First-principles data

Within r²SCAN, Be3Fe [R-3m, rhombohedral] is found to have a theoretical band-gap energy of 0.00 eV.
Within r²SCAN, Sc2CoSn6 [Cmmm] is found to have a shear modulus of 43 GPa and a Young's modulus of 109 GPa.